Computed values

[r2SCAN+rVV10] pyrrole adsorbed on amorphous SiO2 with 2.1 OSiMe3 and 2.1 OH per nm², molecular adsorbate, areal density 0.69 nm⁻² (remark: distant slab atoms move, so it may depend on the cell's size; one small patch, and a learned potential made the glass; the surface is metastable, as it has a lower form): shortest N-H···O hydrogen bond length, from adsorbate H to acceptor O = 1.97 Å, maximum change in N–H bond length upon adsorption = 0.010 Å
[HSE06 on r2SCAN+rVV10 geometries] a free-standing (001) film of 6 cation layers cut from polar orthorhombic (Pca21) ZrO2, polar axis c, with 2 H2O taken up on each face per 27 Å² cell, faces named by its polarization as cut (remark: not checked against measurements; the film left that phase as it relaxed, and what it became depends on the search; sensitive to the arrangement of H; the k-mesh can miss a band edge): ionization potential E_vac − E_VBM at the positively polarized surface = 5.92 eV, VBM depth below the vacuum level of the negative polar face = 6.27 eV, electron affinity E_vac − EC on the side with positive bound polarization charge = 0.65 eV, electron affinity (negative polarization face) = 1.00 eV, calculated energy gap (counting any surface states) = 5.3 eV
[r2SCAN + T-matrix and Boltzmann transport] 4H-silicon carbide, point defect Zn_C, polytype 4H, site C_h, q = -1, unpaired electrons: 1, carrier scattering excluded, direction-averaged (remark: this method missed its lab check on dopants that give free carriers; the defect's scattering is probably a little low; leaves out scattering by the defect's spin or reorientation; rough, as its electronic state depends on the k-points): κ_lat(300 K) at a defect concentration of 1×10¹⁷ cm⁻³ = 422 W/(m·K), lattice thermal conductivity κL (300 K, 1e18 defects/cm³) = 384 W/(m·K), kL (300 K, defect conc. 1e19 cm⁻³) = 267 W/(m·K), κph (T = 300 K, N_def = 1 × 10²⁰ cm⁻³) = 118 W/(m·K)
[RPBE//r2SCAN+rVV10] otherwise H-covered Ge(110), reaction H2Se(g) → SeH* + H* (dissociative adsorption) at two bonded surface atoms (bare Ge and bare Ge), 1.36 nm² cell (remark: not checked against measurements): adsorption energy prior to reaction, negative for binding = -0.11 eV, reaction energy with the separated reactants as the zero of energy, to the product = -1.18 eV
[transition-state theory on r2SCAN+rVV10] individual Al atom on the (111) surface of Au (remark: this method missed its lab check on barriers): jump rate per path along the easiest diffusion direction at 25 °C = 1.3e+11 s⁻¹
[DFT-PBEsol] Sc5Si3 (space group P6_3/mcm, hexagonal), r2SCAN-relaxed structure: ballistic conductance per unit area across the (0001) plane = 0.243 ×10¹⁵ S/m², ballistic conductance per unit area across the (10-10) plane = 0.249 ×10¹⁵ S/m², ballistic conductance per unit area across the (11-20) plane = 0.247 ×10¹⁵ S/m², ballistic conductance per unit area across the (10-11) plane = 0.254 ×10¹⁵ S/m²
[r2SCAN+rVV10] free-standing (11-20) film of 4 cation layers cut from hexagonal (P-3m1) La2O3, hkl relative to a 3.9 Å × 3.9 Å × 6.1 Å cell, unpassivated (remark: not checked against measurements): ⟨d_bond⟩ in cation layer 1 from the surface (both faces averaged) = 2.322 Å, ⟨d_bond⟩ in cation layer 2 from the surface (both faces averaged) = 2.465 Å
[r2SCAN on HSE06 geometries] tetragonal germanium dioxide, H_i-N_O pair, charge +1, spin 1/2, about Cs symmetry, nucleus: O with 3 Ge at 1.89 to 1.92 Å and 1 H at 2.14 Å, 2.67 Å from the atom with the most spin, mean of 2 alike: ¹⁷O CQ = 7.55 MHz, atomic spin population (Voronoi partitioning) = 0.022 electrons
[PBE0-D3(BJ)//ωB97X-D3(BJ)] the gas-phase protolysis AlCl3 + (CH3)2NNH2 → Al(CH3N(CH3)NH)Cl2 + HCl: enthalpy of reaction at 298 K = 31.5 kJ mol⁻¹
[RPBE//rev-vdW-DF2] Langmuir–Hinshelwood step TaCl* + H* → Ta* + HCl* on Si-terminated TaSi2(10-12) (remark: this method puts whole depositions too far uphill): reaction energy with each species adsorbed separately = 2.60 eV
[DFT-r2SCAN] PbS (lead sulfide) (space group Fm-3m, cubic), (110)-oriented surface, 16.9 Å slab model cleaved across an interlayer gap of 2.11 Å, relaxed with (1×1) periodicity, each face ending in Pb and S, Pb atom 1.94 Å deeper than the atom nearest the vacuum (remark: may depend on the slab's thickness): outward relaxation relative to the bulk-terminated position = 0.10 Å, in-plane displacement from the bulk position = 0.30 Å, q_Bader = 1.04 e, minimum Pb-S distance = 2.782 Å
[DD-PBE0 on r2SCAN geometries] an extra Be atom in hydrogenated amorphous silicon carbonitride (SiCN:H) with 39% H, Fermi level at mid-gap (remark: not checked against measurements; the glass is a bond-switching model; no lower charge was tried): energetically favored charge state = 0.00 e
[ωB97M-V/C-PCM//B3LYP-D4 with no outer waters and a literature proton hydration energy] the aqueous equilibrium [TeO(OH)2(H2O)] + Cl⁻ + H2O + H⁺ ⇌ [TeCl(OH)3(H2O)2] (remark: not checked against measurements, and ωB97M-V/SMD's mean absolute error on binding constants is 8.1 log units): base-10 logarithm of the equilibrium constant at 25 °C = 5.5
[r2SCAN+rVV10] amorphous HfO2 surface at a coverage of 6.7 OH per nm², surface Hf atom (bonded to 6 O, and to F of the adsorbate; 3.0 Å below the adsorbate-free surface's top heavy atom) beside reacted HF (split into F (on Hf) and H (on O)), coverage 0.84 × 10¹⁴ cm⁻² (remark: one small patch, and a learned potential made the glass; other products may be lower): smallest bonded Hf–O distance = 2.07 Å, d_max(Hf–O) = 2.32 Å, length of the Hf-F bond to the adsorbed species = 2.00 Å
[DFT-r2SCAN] amorphous In-Ga-O with In:Ga = 1:5, Ga atom (with a share of the trapped electrons; neighbours O at 1.87, 1.95 and 2.02 Å; nearest metal Ga at 2.56 Å; 1.48 Å from the defect) at an O vacancy (charge 0; the missing O was bonded to 3 Ga; nearest metals Ga at 1.5 Å, Ga at 1.6 Å, Ga at 2.3 Å, In at 3.1 Å and Ga at 3.4 Å) (remark: such values missed their lab check; a learned potential made the glass; the sign means little, as η is near 1): ⁷¹Ga C_Q = 21.6 MHz, electric-field-gradient (EFG) asymmetry η = 0.90
[r2SCAN+rVV10] TiN(111) with a full monolayer of O at the next-layer N lattice sites and 1/3 ML H bonded to O, tetrakis(dimethylamido)hafnium adsorbed on a full inhibitor layer of trimethoxy(propyl)silane (bound by Si(nPr)(OMe)3 + H* → SiC5H13O2* + CH4O; 1.8 per nm²), 1.62 nm² supercell: closest H···H contact between the adsorbed molecule and the inhibitor layer = 2.13 Å, Hf height of the precursor above the pristine layer's top heavy atom = 0.7 Å, net charge of the adsorbed molecule by Bader charge analysis = 0.03 e
[r2SCAN+rVV10] otherwise H-terminated Si(110), band of the bend of SiH bonded to three Si (4 modes per cell) at the reacting site after the step SiH2Cl2(g) → SiH2Cl* + Cl* (at two bonded surface atoms (bare Si and bare Si)), cell area 1.3 nm² (remark: the product may have lower forms): lower end of the band's harmonic frequency range = 596 cm-1, highest harmonic frequency in the band = 654 cm-1
[DFT-PBEsol] MgO (magnesium oxide) (space group Fm-3m, cubic), V_O-mediated N_O diffusion, path: the lowest for long-range travel, charge +1 (remark: a rival form or path lies close; not checked against measurements): migration volume ΔVm = ∂Em/∂P = 3.5 Å3, strain derivative of the migration barrier for biaxial strain in the (001) plane (tensile positive), minimum over orientations = -109 meV/%, maximum ∂Em/∂ε_biax over orientations, (001) plane, tensile strain positive = -18 meV/%, min. dE_m/dε over orientations (uniaxial stress ∥ [110], tensile ε > 0) = -179 meV/%, maximum strain derivative of the migration barrier over orientations, uniaxial stress along [110] (tensile strain positive) = 76 meV/%
[harmonic transition-state theory on r2SCAN+rVV10//rev-vdW-DF2] conversion of Ta(NH2)F5* + H* to Ta(NH2)F4* + HF* on the N termination of ε-TaN(10-11) (remark: the same calculation in rev-vdW-DF2 missed its lab check on barriers; a bond is so stretched that an adsorbate may be little more than its pieces; freeing the products takes more than this barrier; the barrier may be far too high, as the path may not begin at the reactant's lowest pose; the path may not begin at the reactant's pose; only an estimate, as no saddle converged; a reactant or product has no intact minimum): log10 of the forward rate constant in site⁻¹ s⁻¹ at 200 °C and unit coverages = -5.3, log10 of the forward rate constant in site⁻¹ s⁻¹ at 300 °C and unit coverages = -2.1, log10 of the forward rate constant in site⁻¹ s⁻¹ at 400 °C and unit coverages = 0.1
[r2SCAN-D4//ωB97X-D3(BJ)] gas-phase dissociation ZnEt(iPr) → ZnEt + iPr (remark: not checked against measurements): bond dissociation energy at 0 K = 2.33 eV
[HSE06+rVV10 on r2SCAN+rVV10 geometries] one W atom on free-standing pristine hexagonal bilayer SiO2 (remark: not checked against measurements; the top is a crossing of two electronic states; a lower site may be missing; a trap on the path costs more to leave; assumes that the spin changes freely): energy barrier for passing through the monolayer from the landing site = 1.38 eV
[transition-state theory on optB88-vdW//r2SCAN+rVV10] amorphous WO3 with 4.1 × 10¹⁴ OH/cm² (model of W native oxide), reaction C3H9Si* + H2 → C3H10Si + H* at a full inhibitor layer of (dimethylamino)trimethylsilane (bound by SiMe3(NMe2) + H* → SiC3H9* + C2H7N; 2.7 per nm²), supercell area 1.46 nm², p_gas = 10 Pa (remark: r2SCAN+rVV10 missed its lab check on layers' densities and losses; a higher saddle may lie on the way; one patch of a glass that a learned potential made): Arrhenius activation energy of the reaction from the adsorbed state at 250 °C = 2.30 eV, log k (base 10, k in s⁻¹) for the surface reaction from the adsorbed state at 250 °C = -11.2, common logarithm of the rate coefficient for the reverse process (per second) at 250 °C = 2.5, log10 of the reaction probability at 250 °C = -23.9
[ωB97M-V//ωB97X-D3(BJ)] gas-phase dissociation BEt3⁺ → BEt2⁺ + C2H5 (remark: not checked against measurements): E_diss at 0 K = 0.95 eV
[harmonic transition-state theory on optB88-vdW//rev-vdW-DF2] surface reaction BH3_ads → BH2_ads + H_ads on Rh(111) with 7.0 × 10¹⁴ cm⁻² of preadsorbed Cl, surface cell area 1.01 nm² (remark: the same calculation in rev-vdW-DF2 missed its lab check on clean surfaces' barriers; any barrier to entering the layer is left out): log₁₀ of the reaction probability per gas-surface collision at 300 °C, without blocking by the layer = 0.0
[ωB97M-V/SMD//B3LYP-D4] the aqueous cleavage of the Ge-Si bond of Ge(OH)3-SiH3 (a cluster model of SiGe) by HF, 3 further explicit waters, etchant at 1 mol/L, associative path (remark: this method missed its lab check; in ωB97M-V/SMD it lies below a neighboring minimum, so is no barrier from that side): free energy of TS1 with respect to the isolated reactants at 25 °C (Ge–F formation with 2 H transfers) = 43.3 kJ mol⁻¹, Gibbs free energy of TS2 (Ge–Si bond cleavage) relative to the separated reactants at 25 °C = 167.7 kJ mol⁻¹, free energy at 25 °C of the third activated complex (2 hydrogen transfers) with the separated reactants taken as zero = 168.2 kJ mol⁻¹
[r2SCAN+rVV10 + spin-orbit coupling] bismuth on the boron site in freestanding monolayer h-BN (remark: the conduction band edge is a weakly bound state; such values missed their lab check): (0/-) defect level below the bottom of the conduction band = 0.65 eV
[optB88-vdW//r2SCAN+rVV10] a-TiO2 with a surface OH coverage of 4.1 per nm², bis(cyclopentadienyl)ruthenium adsorbed, 1.46 nm² supercell (remark: not checked against measurements; one patch of a glass that a learned potential made): molecular ΔE_ads (negative for binding) = -1.19 eV
[DFT-r2SCAN] wurtzite gallium nitride, point defect W_i, ground-state structure at each charge state q (remark: not checked against measurements): (3+/2+) defect level above the top of the valence band = 1.16 eV, d(ET − EV)/dp, +3/+2 level = 9 meV/GPa, pressure coefficient of the energy separation from the (+3/+2) level up to the CBM = 27 meV/GPa
[DFT-HSE06] Sn_Zn + H near the interface of amorphous Al2O3 on amorphous InGaZn4O7, 0.3 Å into the a-InGaZn4O7 from interface 1 (remark: one site in one model; its depth differs with its charge; not checked against measurements): H dissociation energy to interstitial H 6.9 Å into a-InGaZn4O7, EF at the VBM of a-InGaZn4O7 = -0.57 eV, EB, positive when bound, relative to interstitial H 6.9 Å deep in amorphous InGaZn4O7, EF at the centre of the amorphous InGaZn4O7 gap = -0.57 eV
[DFT-r2SCAN] amorphous In-Ga-O with In:Ga = 3:1, In atom (bonded to 6 O; 3.92 Å from the defect) at interstitial H (charge -1; as H on metal; nearest metals Ga at 1.5 Å, Ga at 3.0 Å, In at 3.0 Å, Ga at 3.1 Å and Ga at 3.2 Å) (remark: not checked against measurements; a learned potential made the glass; usually not the lowest form at this charge; without the cell's charged background, about 0.2 eV higher per unit of positive charge; with the core hole its sign may differ): initial-state In 1s core-level shift (CLS) from the mean In binding energy in the defect-free film = -0.12 eV, initial-state indium 1s core-electron binding energy minus that of the same atom without the defect = -0.05 eV
[rev-vdW-DF2] bare Cu(100), ordered monolayer of the phosphonic acid C4H11O3P (R-PO(OH)2 → RPO3* + H2, R = butyl), 4.51 molecules per nm², 2 per cell (remark: this kind of calculation missed its lab check; such changes were mostly too negative): change in work function after coating (Δφ) = -0.04 eV
[r2SCAN+rVV10] wurtzite CoO(0001) with 5.7 bridging OH per nm² (a model of cobalt's native oxide), reaction O-H* + MoO2Cl2 → O-MoO2Cl* + HCl, 1.40 nm² cell (remark: not checked against measurements): ΔE_rxn (separated reactants → separated products, surface annealed) = -1.61 eV